Calculated properties

formula & symmetry & case & method & remark & result \\
\hline
aqueous oxidation of the Si-Si bond of Si(SiH3)F2-SiH3 (a cluster model of silicon) by H2O2 with H3O⁺ & - & 3 additional explicit water molecules, 1 M preassociated etchant, stepwise oxidation & ωB97M-V/SMD//B3LYP-D4 & this method missed its lab check & Gibbs energy of the reactant complex relative to the separated reactants (25 °C) 23.6 kJ/mol; Gibbs energy of the intermediate relative to the separated reactants (adduct, 25 °C) 51.6 kJ/mol; Gibbs energy of the second transition state relative to the separated reactants (Si-O forms, Si-Si breaks, O-O breaks and H transfer, 25 °C) 83.3 kJ/mol; Gibbs energy of the product complex relative to the separated reactants (25 °C) -536.7 kJ/mol \\
amorphous oxide of Ga and Zn in the atomic ratio 1:2 & - & O atom (bonded to 1 Ga and 3 Zn; 3.30 Å from the defect) at interstitial H (charge -1; as a hydroxyl; nearest metals Ga at 2.3 Å, Ga at 2.5 Å, Ga at 2.6 Å, Zn at 3.1 Å and Zn at 3.1 Å) & HSE06 on r2SCAN geometries & such values missed their lab check; a learned potential made the glass; metals trap two of the electrons, and in HSE06 such forms are almost never as stable as charge +1 & quadrupole coupling C_Q of ¹⁷O 3.19 MHz \\
COS on an initially clean (110) surface of NiAl & - & molecularly adsorbed at 1.08 per nm² & r2SCAN+rVV10 & at best metastable, as a reacted form is lower in r2SCAN+rVV10 & deformation energy of the surface 0.36 eV; deformation energy of the adsorbate 3.54 eV; interaction energy of the deformed adsorbate and surface -5.10 eV; nonlocal dispersion term of the adsorption energy -0.30 eV; zero-point energy change on adsorption 0.00 eV; highest harmonic wavenumber of the adsorbate 1229 cm-1 \\
silicon (Si) & - & zirconium interstitial defect (Zrᵢ), lowest-energy structure taken separately for each charge & DD-r2SCAN & the spin is unsure & relaxation volume (charge +2, Fermi level at the valence band top) 18.3 Å³; relaxation volume (charge +2, Fermi level at the conduction band bottom) 12.9 Å³; slope of the formation energy with tensile biaxial strain in the (001) plane (charge +2, Fermi level at the valence band top) -143 meV/%; slope of the formation energy with tensile strain under uniaxial stress along [110] (charge +2, Fermi level at the valence band top, minimum over orientations) -73 meV/%; slope of the formation energy with tensile strain under uniaxial stress along [110] (charge +2, Fermi level at the valence band top, maximum over orientations) -61 meV/% \\
isolated neutral P–Pt atom pair & - & b = 0 trajectory on the lowest electronic state found, as a function of relative translational energy & scalar-relativistic PBE0 & not checked against measurements & distance of closest approach (at 300 eV) 0.820 Å; distance of closest approach (at 1000 eV) 0.584 Å; distance of closest approach (at 3000 eV) 0.4103 Å \\
TiSi2 & Fddd & free-standing 0.64 nm thick (001) film, with a the shortest axis and c the longest, 3 atomic layers, 300 K, current along [100] & RPBE on rescaled r2SCAN geometries & not checked against measurements & ballistic conductance per width (Fermi level shifted by -0.2 eV) 4.75 G₀/nm; ballistic conductance per width (Fermi level shifted by -0.1 eV) 5.10 G₀/nm; ballistic conductance per width (Fermi level shifted by +0.1 eV) 5.60 G₀/nm; ballistic conductance per width (Fermi level shifted by +0.2 eV) 5.62 G₀/nm \\
BC adsorbed on Al-terminated theta-CuAl₂(001) & - & - & rev-vdW-DF2 & - & shortest bond from adsorbate B to surface Al 2.14 Å; shortest bond from adsorbate C to surface Al 2.02 Å; B-C bond length within the adsorbate 1.42 Å \\
gaseous WCp(CO)2 & - & name: dicarbonyl(cyclopentadienyl)tungsten & ωB97M-V//ωB97X-D3(BJ) & a ground state's spin is unsure & C 2p share of the orbital emptied by vertical ionization 45 %; W 5d share of the orbital emptied by vertical ionization 31 %; O 2p share of the orbital emptied by vertical ionization 17 %; share of the orbital emptied by vertical ionization that lies outside the free atoms' occupied shells 6 %; root-mean-square radius of the orbital emptied by vertical ionization 2.1 Å \\
gaseous Sb(vinyl)3 & - & - & PBE0-D3(BJ) & - & Sb-C distance (centre to ligand) 2.136 Å; intrinsic atomic orbital charge on the central Sb 0.75 e; Bader charge on the central Sb 1.16 e \\
isolated neutral Li–Kr atom pair & - & most stable electronic state found, E = 0 for the dissociated atoms & scalar-relativistic Hartree-Fock & not checked against measurements & interaction energy (0.8 Å apart) 70.90 eV; interaction energy (0.9 Å apart) 49.67 eV; interaction energy (1 Å apart) 35.36 eV; interaction energy (1.1 Å apart) 25.13 eV; interaction energy (1.2 Å apart) 17.73 eV; interaction energy (1.3 Å apart) 12.42 eV \\
clean (1̄11) facet of m-HfO₂ & - & reaction Hf* + 2 Al(CH3)3(g) → [2 Al in Hf's place, with 2 CH3 adsorbed]* + Hf(CH3)4(g) at a top Hf atom (originally bonded to 6 O), 1.31 nm² slab cell & ωB97M-V//r2SCAN+rVV10 & not checked against measurements; a state may be metastable & reaction energy of the conversion -0.36 eV \\
gallium nitride (GaN) & #186 & Al substituting for Ga at an undissociated basal screw dislocation, Burgers vector 1/3⟨11-20⟩, line along ⟨11-20⟩, core structure: shuffle set, in the middle of a six-membered ring, one defect per 12.7 Å of line & r2SCAN & this method missed its lab check in Si & binding energy to the dislocation (positive if they attract, Fermi level 0.16 eV above the valence band) -0.02 eV; binding energy to the dislocation (positive if they attract, Fermi level 2.15 eV above the valence band) -0.02 eV \\
CuZrSiP & #129 & - & r2SCAN + Boltzmann transport with electron-phonon scattering & this method missed its lab check & phonon-limited resistivity at 295 K (along a) 12.0 μΩ cm; phonon-limited resistivity at 295 K (along c) 33.2 μΩ cm; phonon-limited resistivity at 295 K (from the conductivity's mean over directions) 15.2 μΩ cm; electron mean free path at 295 K, as ρλ over the phonon-limited resistivity 20.3 nm \\
SrNiGe & Pnma & r2SCAN structure, axes b < a < c & LAK + Boltzmann transport with a constant mean free path & the same calculation in r2SCAN missed its lab check; so anisotropic that a polycrystal's value can lie far from the mean & apparent carrier density from the size of the mean Hall coefficient at 295 K 1.77 ×10²² cm⁻³; Hall mobility at 295 K per nm of mean free path 1.30 cm²/(V s) \\
zincblende Si₀.₅Ge₀.₅ & - & antimony hopping between interstitial positions, an ordered alloy, path: the lowest for long-range travel within one plane, charge -1 & HSE06 & not checked against measurements & migration barrier 0.93 eV \\
the gas-phase reaction Ru(hfac)2(CO)2 + H2 → RuH(hfac)(CO)2 + Hhfac & - & hfac: hexafluoroacetylacetonato & r2SCAN-D4//PBE0-D3(BJ) & not checked against measurements & reaction enthalpy at 298 K 80.4 kJ/mol \\
Si dangling bond (backed by three C) with added H near the interface of nitrided SiO2 on the polar faces of 4H-SiC & - & 0.7 Å into the 4H-SiC from interface 1, the Si face, (0001), of 4H-SiC against nitrided SiO2 & HISS & one site in one model; shallow levels aren't counted; a lower structure may be missing & stable charge across the gap of 4H-SiC 0.00 e \\
Mo(NH₃)(CO)_ads → Mo(NH₃)_ads + CO_ads on Mo₂N(001) (β phase, Mo/N surface termination) & - & - & harmonic transition-state theory on RPBE//rev-vdW-DF2 & - & log10 of the forward rate constant in s⁻¹ (200 °C) 7.6; log10 of the forward rate constant in s⁻¹ (300 °C) 8.6; log10 of the forward rate constant in s⁻¹ (400 °C) 9.2; log10 of the backward rate constant in s⁻¹ (300 °C, per site at unit coverages) 9.8 \\
gaseous As(OMe) & - & name: methoxoarsenic & ωB97M-V//ωB97X-D3(BJ) & - & As 4p share of the extra electron's orbital in the relaxed anion 94 %; root-mean-square radius of the extra electron's orbital in the relaxed anion 1.9 Å \\
SiCl₃CH₂CHCH₂* → CH₂CHCH₂* + SiCl₃* reaction on silicon-terminated IrSi(011) (axes b < a < c) & - & - & optB88-vdW//rev-vdW-DF2 & not checked against measurements & reaction energy (each species adsorbed separately) -1.05 eV \\
a shorted capacitor of polar (Pca21) ZrO2 (001) between NiAl(110) electrodes & - & 8 cation planes thick, CsCl-type NiAl strained to fit the film, abrupt single-domain model, polarization counted from cubic fluorite & r2SCAN+rVV10 & not checked against measurements & mean out-of-plane polar cation-anion offset in the bulk 0.29 Å \\
AlN(10-10), with one NH2 on each top Al and one H on each top N & - & O atom (in C3H9AlNO; bonded to C and Al; accepting 2 H bonds from N) of the adsorbed product of the step N-AlMe(OiPr)* + NH3 → N-Al(NH2)(OiPr)* + CH4 (earlier: AlMe2(OiPr) monomer binds at N-H and loses Me as CH4), coverage 1.08 per nm² & r2SCAN+rVV10 & the product may have lower forms & bond length O-C 1.41 Å; bond length O-Al 1.76 Å; shortest hydrogen-bond length from H to its acceptor (accepted from N) 2.11 Å; height above the adsorbate-free surface's top heavy atom 0.8 Å \\
gas-phase dissociation AlCl(OiPr) → Al(OiPr) + Cl & - & - & PBE0-D3(BJ)//ωB97X-D3(BJ) & not checked against measurements & bond dissociation energy at 0 K 3.07 eV \\
IGZO (InGaZnO₄) & #10 & gallium-site vacancy (VGa), Ga and Zn ordered in rows, charge -2, spin 1/2, about Cs symmetry, nucleus: Zn with 4 O at 1.95 to 2.01 Å, 1.97 Å from the atom with the most spin, mean of 2 alike & r2SCAN on HSE06 geometries & this charge is never the stable one; a lower, rearranged state exists; the state is in doubt; the sign means little, as η is near 1 & quadrupole coupling eQVzz/h of ⁶⁷Zn 10.7 MHz \\
α-quartz silica & #154 & germanium interstitial defect (Geᵢ), most stable configuration on the diffusion path & PBEsol & not checked against measurements & lowest principal value of the elastic dipole (positive if it expands the crystal) (charge +2, Fermi level at the valence band top) -0.1 eV; middle principal value of the elastic dipole (positive if it expands the crystal) (charge +2, Fermi level at the valence band top) 1.0 eV; highest principal value of the elastic dipole (positive if it expands the crystal) (charge +2, Fermi level at the valence band top) 5.9 eV \\
the Σ5 (210)[001] symmetric tilt grain boundary in rutile SnO2 & - & - & r2SCAN & from thin grains and few k-points, so it can be tenths of an eV off; the two grains' band edges are offset, which narrows the gap; may depend on the cell's size & highest occupied level relative to the bulk valence band maximum -0.02 eV; lowest empty level relative to the bulk conduction band minimum -0.10 eV \\
Sn-doped InGaZnO₄ (R3m, 4% of In sites, 4.9×10²⁰ cm⁻³) & - & crystal with separate Ga and Zn layers, neutral dopants in a periodic supercell, undoped r2SCAN lattice parameters, without SOC & TASK on r2SCAN geometries & the same calculation in HSE06 missed its lab check & calculated change in the band gap (undoped host with as many electrons in jellium) -0.011 eV; rise of the absorption edge (undoped host with as many electrons in jellium) 0.714 eV; optical effective mass (undoped host with as many electrons in jellium) 0.367 m_e; unscreened plasma energy (undoped host with as many electrons in jellium) 1.36 eV \\
Ru(Me-amd)2(CO)2 adsorbed on Ru(0001) & - & Me-amd: N,N'-dimethylacetamidinate & rev-vdW-DF2 & this method missed its lab check on binding energies & harmonic free energy of adsorption at 10 Pa (200 °C) -1.74 eV; harmonic free energy of adsorption at 10 Pa (300 °C) -1.34 eV; harmonic free energy of adsorption at 10 Pa (400 °C) -0.94 eV \\
the aqueous equilibrium [Fe(CN)2(H2O)4]⁺ + CN⁻ ⇌ [Fe(CN)3(H2O)3] + H2O & - & ligand, in any protonation state: cyanide & ωB97M-V/SMD//B3LYP-D4 with no outer waters & this method missed its lab check; the method's mean absolute error on like measurements is 8.1 log units & log10 of the binding constant at 25 °C 16.0; standard Gibbs energy of reaction at 25 °C -91.1 kJ/mol \\
the gas-phase dissociative ionization e⁻ + SiCl(SH) → SiCl⁺ + SH + 2 e⁻ & - & - & PBE0-D3(BJ)//ωB97X-D3(BJ) & not checked against measurements & thermochemical threshold energy at 0 K 11.07 eV \\
the gas-phase dissociative ionization e⁻ + BOI → BI⁺ + O + 2 e⁻ & - & - & CCSD(T)//ωB97X-D3(BJ) & not checked against measurements & thermochemical threshold energy at 0 K 17.62 eV \\
monoclinic zirconia & #14 & oxygen-site selenium (SeO), lowest-energy structure taken separately for each charge & HSE06 & not checked against measurements & transition level above the valence band top at a hydrostatic volume change of -1.5% (+2/0) 2.349 eV; transition level above the valence band top at a hydrostatic volume change of +1.5% (+2/0) 2.461 eV; transition level above the valence band top at -2% biaxial strain in the (001) plane (+2/0) 2.650 eV; transition level above the valence band top at +2% biaxial strain in the (001) plane (+2/0) 2.277 eV; transition level above the valence band top at -1% strain under uniaxial stress along [100] (+2/0) 2.372 eV; transition level above the valence band top at +1% strain under uniaxial stress along [100] (+2/0) 2.439 eV \\